RPBE ΔSCF on r2SCAN+rVV10 geometries gives a surface Mo atom (bonded to 10 Mo, and to 2 O and C of the adsorbate; 0.2 Å above the adsorbate-free surface's top heavy atom) beside the adsorbed product of the step CCTBA → CO* + C11H10Co2O5* (CCTBA dissociates at its Co-C bond) on uncovered (110) face of molybdenum (areal coverage of 0.89 per square nanometer) (remark: its lab check passed, but had no case like this; the product may have lower forms) a Mo 3d5/2 core-level binding energy (CLBE, Fermi-level reference, aligned to one measured peak) of 228.03 eV and a binding energy offset of the molybdenum 3d5/2 photoemission peak from the substrate's own peak of 0.13 eV.